DFT results

rev-vdW-DF2 gives tin zinc sulfide (SnZnS2) (space group P-6m2) (using the PbZnS2 cell parameters) a calculated electronic band gap of 1.1 eV.
In the lab, InGaP2 (phase not stated) shows a band gap of 1.83 eV (p-type). HSE06@PBE predicts that CuAu-ordered InGaP2 (+1.5% equibiaxial strain in (001)) has a calculated electronic band gap of 1.4 eV.
Experiment gives GeSe2 (amorphous) an optical gap of 2.18 eV (298 K, Tauc gap). PBE+D3(BJ) gives GeSe2 (space group Ibam) a calculated electronic band gap of 0.6 eV.
Experimentally, BaTiO3 (P4mm) has a band gap of 3.2 eV (undoped). GW (G0W0 from PBE) gives tetragonal BaTiO3 (space group P4mm) (at 4 GPa) a calculated electronic band gap of 3.3 eV.